DFT results

1. zinc-blende GaP (F-43m), Tc on Ga's site, charge -1, spin 1/2, about C3v symmetry, nucleus: P with 4 Ga at 2.35 to 2.37 Å, 6.02 Å from the atom with the most spin, mean of 3 alike: HSE06 (remark: the isotropic part lacks core polarization) A_iso(³¹P) 75.3 MHz, anisotropic part of the ³¹P hyperfine tensor, (A∥ − a_iso)/2 5.19 MHz
2. hexagonal Ru (P6₃/mmc), solute element Co at the (0001)-oriented free surface, unreconstructed, with the B step (close-packed, with a triangular microfacet), on the vicinal (01-19) surface with terraces 10.5 Å wide on average, between A and B steps in turn, one Co per 8.1 Å of step, with Co in place of a top-layer Ru atom in the terrace's middle: PBEsol vertical distance above the unrelaxed terrace plane -0.14 Å, shortest cobalt-ruthenium distance 2.50 Å